First-principles data

Q: What does r2SCAN+DMFT at 600 K with J = 1.4 eV and a fixed double counting, paramagnetic, with an assumed rate for phonons give for FeAl in P4/mmm (j: 1.4, double counting: fixed, bands: r2scan, kelvin: 600)?
A: The ρ (paramagnetic, DMFT, T = 600 K) is 109 μΩ cm.

Task: estimate the r2SCAN+DMFT at 600 K, paramagnetic, with an assumed rate for phonons result for SrLaRhRuO<sub>6</sub> in Pm (double counting: following, bands: r2scan, kelvin: 600).
Answer: ρ (paramagnetic, DMFT, T = 600 K) 6992 μΩ cm and paramagnetic DMFT Seebeck coefficient at 600 K 19 μV/K

Task: estimate the r2SCAN+DMFT at 600 K with U = 9 eV and a fixed double counting, paramagnetic, with an assumed rate for phonons result for Mn<sub>2</sub>Fe<sub>2</sub>PS<sub>3</sub> in Amm2 (u: 9.0, double counting: fixed, bands: r2scan, kelvin: 600).
Answer: ρ (paramagnetic, DMFT, T = 600 K) 467 μΩ cm and paramagnetic DMFT Seebeck coefficient at 600 K 10 μV/K

Q: What does PBEsol+DMFT at 600 K with a fixed double counting, paramagnetic, with an assumed rate for phonons give for V<sub>7</sub>Fe<sub>17</sub>Ga<sub>8</sub> in I4mm (double counting: fixed, bands: pbesol, kelvin: 600)?
A: The ρ (paramagnetic, DMFT, T = 600 K) is 399 μΩ cm.

Task: estimate the r2SCAN+DMFT at 600 K with a fixed double counting, paramagnetic, with an assumed rate for phonons result for KBa2CrNbReO9 in P3m1 (double counting: fixed, bands: r2scan, kelvin: 600).
Answer: ρ (paramagnetic, DMFT, T = 600 K) 349 μΩ cm

Q: What does PBEsol+DMFT at 600 K with a fixed double counting, paramagnetic, with an assumed rate for phonons give for Mn2Co4AlSn in R-3m (double counting: fixed, bands: pbesol, kelvin: 600)?
A: The ρ (paramagnetic, DMFT, T = 600 K) is 200 μΩ cm and the paramagnetic DMFT Seebeck coefficient at 600 K is -7 μV/K.

Q: What does r2SCAN+DMFT at 600 K with J = 1.2 eV and a fixed double counting, paramagnetic, with an assumed rate for phonons give for antiperovskite Mn<sub>3</sub>HgN in Pm-3m (j: 1.2, double counting: fixed, bands: r2scan, kelvin: 600)?
A: The ρ (paramagnetic, DMFT, T = 600 K) is 217 μΩ cm and the paramagnetic DMFT Seebeck coefficient at 600 K is 2 μV/K.